| formula | symmetry | system | functional | remark | result |
|---|---|---|---|---|---|
| 2H-MoS2 | P63/mmc | F on S's site | DD-RSH-CAM | a charge may not be stable; this method missed its lab check | transition level below conduction band (0/-1) 0.02 eV |
| SiH3Cl* dissociation into SiH2Cl* and H* on the Si-terminated (112) surface of tetragonal WSi2 with 12.9 preadsorbed O atoms per nm² | - | 1.24 nm² cell | rev-vdW-DF2 | not checked against measurements; the surface itself rearranges; it may split as it lands; may include a further rebuilding of the surface | reaction energy (each species adsorbed separately) -0.15 eV |